Simulation summary

diffusion of the Si vacancy along the coincidence interface of tetragonal WSi2(110) with Ta-terminated WC-type TaN(0001), matched at 4:9 surface cells, rotated by 0.2°, TaN strained by 3.1% and 2.3% / DFT-PBEsol (remark: the same calculation in r2SCAN missed its lab check; an idealized interface) / migration barrier in the easiest direction minus the bulk's, plus the segregation energy -0.48 eV
diffusion of the Ti self-interstitial along the (131) twin boundary in C54 TiSi2, a < b < c / DFT-r2SCAN (remark: not checked against measurements; a path might leave an antisite behind; may depend on the cell's width) / migration barrier in the easiest direction minus the bulk's, plus the segregation energy -0.27 eV